{"formula": "Cd2ORb2Se2(010) surface", "sg": "C2/m, No. 12", "case": "8.5 Å thick", "xc": "r2SCAN+D4", "ionization energy [eV]": 4.63}
{"formula": "NaLi7O8", "sg": "Imm2", "xc": "SCAN+rVV10", "remark": "doubtful: it includes the strain energy of another functional's geometry", "formation energy referenced to the P42/mnm phases of LiO and NaO [meV/atom]": 13.69}
{"formula": "Zr6CO2", "sg": "P-31m", "xc": "r2SCAN meta-GGA", "near-Fermi-level density of states (DOS, window half-width ≈ 0.4 eV) [states/eV per atom]": 0.766, "isotropic shear modulus μ (Hill approximation) [GPa]": 70.69, "E_VRH [GPa]": 185.7, "single-crystal elastic constant C11 [GPa]": 276.5, "single-crystal elastic constant C12 [GPa]": 117.9, "single-crystal elastic constant C13 [GPa]": 104.8}
{"formula": "Ag2AsMgS4", "sg": "I-4, No. 82", "case": "cadmium on the silver site (Cd(Ag)) (site 2 of 2), 1 out of 8", "xc": "AM05", "near-Fermi-level density of states (DOS, window half-width ≈ 0.4 eV) [states/eV per atom]": 0.242}
{"formula": "BTeZr2", "sg": "P63/mmc, No. 194", "case": "neutral boron vacancy (V(B)), periodic cell with 32 atoms", "xc": "MS-PBEl", "near-Fermi-level density of states (DOS, window half-width ≈ 0.4 eV) [states/eV per atom]": 0.424}
{"formula": "KCuCl2", "case": "(11-20) film, about 10 Å thick (on the ordered crystal's own axes)", "xc": "r2SCAN meta-GGA", "CBM depth below vacuum [eV]": 1.93}
{"formula": "N7NbTi4Zr2", "sg": "R-3m, No. 166", "xc": "r2SCAN meta-GGA", "lattice parameter a [Å]": 3.086, "cell length c [Å]": 52.96}
{"formula": "Mn4N3Zn", "sg": "P63/mmc, No. 194", "xc": "DFT (PBEsol)", "formation enthalpy [eV/atom]": -0.31}